Computed values

| formula | case | theory | remark | result |
|---|---|---|---|---|
| a-InGaZnO (In:Ga:Zn = 2:1:1) | In atom (bonded to 5 O; 3.55 Å from the defect) at interstitial H (charge -1; as a hydroxyl; nearest metals Ga at 2.5 Å, Ga at 2.6 Å, In at 2.8 Å, Ga at 3.1 Å and Ga at 3.1 Å) | LAK on r2SCAN geometries | such values missed their lab check, which had only other elements; a learned potential made the glass; it may ionize in a larger cell; metals trap two of the electrons, and in HSE06 such forms are almost never as stable as charge +1; includes a lasting rearrangement of the glass; the sign means little, as η is near 1 | ¹¹⁵In quadrupole coupling C_Q (eQV_zz/h) -305 MHz |
| low-density a-InGaZnO4 model with ρ = 4.75 g·cm⁻³ | In atom (bonded to 5 O at 2.10 to 2.52 Å), defect-free, quenched sample 1 | HSE06 on r2SCAN geometries | such values missed their lab check, which had only other elements; a learned potential made the glass; the sign means little, as η is near 1 | ¹¹⁵In quadrupole coupling C_Q (eQV_zz/h) -134 MHz |
| non-crystalline In2O3 | In atom (bonded to 6 O at 2.09 to 2.41 Å), defect-free, quenched sample 4 | r2SCAN with semicore states | such values missed their lab check, which had only other elements; a learned potential made the glass | ¹¹⁵In quadrupole coupling C_Q (eQV_zz/h) -336 MHz |
| a-InGaZnO (In:Ga:Zn = 5:1:3) | In atom (bonded to 5 O; to 6 O without the defect; 3.45 Å from the defect) at interstitial H (charge +1; as a hydroxyl; nearest metals Zn at 2.3 Å, Zn at 2.6 Å, In at 2.6 Å, In at 2.6 Å and Ga at 2.8 Å) | HSE06 on r2SCAN geometries | such values missed their lab check, which had only other elements; a learned potential made the glass | ¹¹⁵In quadrupole coupling C_Q (eQV_zz/h) 147 MHz |
| a-InGaZnO (In:Ga:Zn = 3:1:2) | In atom (bonded to 6 O; 2.68 Å from the defect) at interstitial H (charge +1; as a hydroxyl; nearest metals Zn at 2.4 Å, In at 2.5 Å, In at 2.7 Å, Ga at 3.0 Å and In at 3.0 Å) | HSE06 on r2SCAN geometries | such values missed their lab check, which had only other elements; a learned potential made the glass | ¹¹⁵In quadrupole coupling C_Q (eQV_zz/h) 221 MHz |
| a-InGaZnO (In:Ga:Zn = 3:2:1) | In atom (with a share of the trapped electrons; neighbours O at 2.11, 2.15 and 2.20 Å; nearest metal In at 2.80 Å; 2.22 Å from the defect) at an O vacancy holding one H (charge -1; as H on metal; the missing O was bonded to 2 In and 2 Ga; nearest metals Ga at 2.0 Å, In at 2.1 Å, In at 2.2 Å, Ga at 2.2 Å and In at 3.5 Å) | LAK on r2SCAN geometries | such values missed their lab check, which had only other elements; a learned potential made the glass; metals trap two of the electrons, and in HSE06 such forms are almost never as stable as charge +1 | ¹¹⁵In quadrupole coupling C_Q (eQV_zz/h) -387 MHz; EFG tensor asymmetry 0.07 |
| a-InGaZnO (In:Ga:Zn = 4:1:1) | In atom (bonded to 5 O; 3.50 Å from the defect) at interstitial H (charge -1; as a hydroxyl; nearest metals In at 2.5 Å, Zn at 2.6 Å, In at 2.7 Å, In at 2.7 Å and In at 3.0 Å) | HSE06 on r2SCAN geometries | such values missed their lab check, which had only other elements; a learned potential made the glass; it may ionize in a larger cell; metals trap two of the electrons, and in HSE06 such forms are almost never as stable as charge +1 | ¹¹⁵In quadrupole coupling C_Q (eQV_zz/h) 263 MHz |
| a-InGaZnO (In:Ga:Zn = 4:2:3) | In atom (bonded to 5 O; 3.08 Å from the defect) at interstitial H (charge +1; as a hydroxyl; nearest metals In at 2.6 Å, In at 2.6 Å, In at 2.7 Å, Ga at 2.8 Å and In at 3.0 Å) | HSE06 on r2SCAN geometries | such values missed their lab check, which had only other elements; a learned potential made the glass | ¹¹⁵In quadrupole coupling C_Q (eQV_zz/h) -171 MHz |
| a-InGaZnO (In:Ga:Zn = 2:2:1) | In atom (bonded to 6 O at 2.06 to 2.61 Å), defect-free, quenched sample 6 | LAK on r2SCAN geometries | such values missed their lab check, which had only other elements; a learned potential made the glass | ¹¹⁵In quadrupole coupling C_Q (eQV_zz/h) 296 MHz |